DFT results

PBEsol, with HSE06's band energies predicts that In3AlP4 [P-43m] has an acoustic-phonon contribution to the hole resistivity, to the nearest 5% of 20 %, a hole momentum relaxation time of 43 fs, a hole mobility μ_h along the most favorable axis, calculated with full matrix elements of 110 cm²/Vs, an abs(S) at n_h = 10¹⁸ cm⁻³ (same model) of 490 μV K⁻¹, a HSE06 valence-band density-of-states mass of 1.29 m₀ and a product of the hole mobility and the 3/2 power of the relative DOS effective mass of 160 cm²/Vs.

PBEsol, with HSE06's band energies predicts that ScAlCO [P63mc] has an acoustic-phonon contribution to the hole resistivity, to the nearest 5% of 15 %, a hole momentum relaxation time of 28 fs, a mobility of holes in the c direction for tetragonal, trigonal or hexagonal symmetry of 17 cm²/Vs, a hole mobility μ_h along the most favorable axis, calculated with full matrix elements of 77 cm²/Vs, an abs(S) at n_h = 10¹⁸ cm⁻³ (same model) of 510 μV K⁻¹ and a HSE06 valence-band density-of-states mass of 1.76 m₀.

PBEsol, with HSE06's band energies gives BeCdSn2P4 [I-4] an acoustic-phonon contribution to the hole resistivity, to the nearest 5% of 10 %, a hole momentum relaxation time of 87 fs, a mobility of holes in the c direction for tetragonal, trigonal or hexagonal symmetry of 330 cm²/Vs, a hole mobility μ_h along the most favorable axis, calculated with full matrix elements of 370 cm²/Vs, an abs(S) at n_h = 10¹⁸ cm⁻³ (same model) of 380 μV K⁻¹ and a HSE06 valence-band density-of-states mass of 0.47 m₀.

PBEsol, with HSE06's band energies gives chalcopyrite BeGeP2 an acoustic-phonon contribution to the hole resistivity, to the nearest 5% of 20 %, a hole momentum relaxation time of 100 fs, a mobility of holes in the c direction for tetragonal, trigonal or hexagonal symmetry of 380 cm²/Vs, a hole mobility μ_h along the most favorable axis, calculated with full matrix elements of 430 cm²/Vs, an abs(S) at n_h = 10¹⁸ cm⁻³ (same model) of 420 μV K⁻¹ and a HSE06 valence-band density-of-states mass of 0.63 m₀.